Calculated properties

We ran r²SCAN ΔSCF on r²SCAN+rVV10 geometries on a surface Ta atom (bonded to 5 N, and to Cl of the adsorbate; 0.7 Å below the adsorbate-free surface's top heavy atom; one of 2 alike) beside intact adsorbed MoO2Cl2 on distorted cubic TaN(100) without adsorbates (coverage 0.65 × 10¹⁴ cm⁻²) (remark: its lab check passed, but had no case like this; the thin slab distorts; the surface is metastable, as it has a lower form; the slab is probably too thin, so it may be 0.4 eV off) and found that its Ta 4f7/2 BE shift from the substrate signal is 0.10 eV, its Ta 4f7/2 CLS in the initial-state approximation, relative to the substrate peak is 0.00 eV and its core-hole screening contribution to the Ta 4f7/2 BE shift relative to the substrate signal is 0.10 eV.